{"formula": "orthorhombic Ag2HgGeSe2S2", "sg": "Fmm2, no. 42", "case": "holes", "xc": "r2SCAN + SOC", "remark": "The undoped crystal's own electrons and holes change the coefficient by 10 μV/K or more up to 10¹⁸ per cm³ at 300 K, up to 10¹⁹ at 600 K and up to 10²⁰ at 900 K, and the second set's often at heavier doping and lower temperature too. Those values, of which some even have their sign reversed, hang on the gap, and on giving electrons and holes the same relaxation time. r2SCAN usually makes a gap too narrow. HSE06 gives these bands a gap of 0.82 eV", "Seebeck coefficient at 300 K (doping 1e+18 per cm³) [μV/K]": 545, "Seebeck coefficient at 300 K (doping 1e+19 per cm³) [μV/K]": 388, "Seebeck coefficient at 300 K (doping 1e+20 per cm³) [μV/K]": 213, "Seebeck coefficient at 300 K (doping 1e+21 per cm³) [μV/K]": 79}